Calculated properties

monoclinic HfTeO5 [C2/c], at 300 K | r2SCAN meta-GGA | lattice thermal conductivity κL in the a direction: 18 W/(m K) | b-direction phonon thermal conductivity kph: 9.4 W/(m K) | lattice thermal conductivity along the c axis: 8.1 W/(m K)
Na4Mn2O5 [Fddd], at 600 K | r2SCAN+U | lattice thermal conductivity: 4.5 W/(m K) | κL (isotopically pure): 4.5 W/(m K) | polycrystalline lattice thermal conductivity (100 nm grain size): 3.8 W/(m K) | phonon thermal diffusivity: 1.4 mm²/s | volumetric specific heat at constant volume: 3.28 MJ/(m³ K) | anharmonic phonon linewidth as a percentage of phonon frequency (weighted by heat capacity): 4.3
orthorhombic DyFeO3, at 300 K | r2SCAN+U | lattice thermal conductivity: 5.6 W/(m K) | κL (isotopically pure): 5.6 W/(m K) | polycrystalline lattice thermal conductivity (100 nm grain size): 3.6 W/(m K) | phonon thermal diffusivity: 1.9 mm²/s | volumetric specific heat at constant volume: 2.93 MJ/(m³ K) | anharmonic phonon linewidth as a percentage of phonon frequency (weighted by heat capacity): 2.4
Ruddlesden-Popper SrLa2Al2O7, at 300 K | r2SCAN meta-GGA | lattice thermal conductivity: 8.4 W/(m K) | κL (isotopically pure): 8.4 W/(m K) | polycrystalline lattice thermal conductivity (100 nm grain size): 6.0 W/(m K) | phonon thermal diffusivity: 3.2 mm²/s | volumetric specific heat at constant volume: 2.67 MJ/(m³ K) | anharmonic phonon linewidth as a percentage of phonon frequency (weighted by heat capacity): 2.2
monoclinic AuF [P2_1/m], at 600 K | r2SCAN+rVV10 | lattice thermal conductivity: 4.3 W/(m K) | κL (isotopically pure): 4.3 W/(m K) | polycrystalline lattice thermal conductivity (100 nm grain size): 3.7 W/(m K) | phonon thermal diffusivity: 1.6 mm²/s | volumetric specific heat at constant volume: 2.76 MJ/(m³ K) | anharmonic phonon linewidth as a percentage of phonon frequency (weighted by heat capacity): 4.8
tetragonal BaMgAsF [P4/nmm], at 600 K | r2SCAN meta-GGA | lattice thermal conductivity: 2.5 W/(m K) | κL (isotopically pure): 2.5 W/(m K) | polycrystalline lattice thermal conductivity (100 nm grain size): 1.9 W/(m K) | phonon thermal diffusivity: 1.4 mm²/s | volumetric specific heat at constant volume: 1.75 MJ/(m³ K) | anharmonic phonon linewidth as a percentage of phonon frequency (weighted by heat capacity): 3.5
Sr2CoO2Cl2 [I4/mmm], at 600 K | r2SCAN+U | lattice thermal conductivity κL in the a direction: 2.6 W/(m K) | b-direction phonon thermal conductivity kph: 2.6 W/(m K) | lattice thermal conductivity along the c axis: 0.61 W/(m K)
CaAl2SiN4 [Pmn21], at 300 K | r2SCAN meta-GGA | lattice thermal conductivity κL in the a direction: 37 W/(m K) | b-direction phonon thermal conductivity kph: 24 W/(m K) | lattice thermal conductivity along the c axis: 37 W/(m K)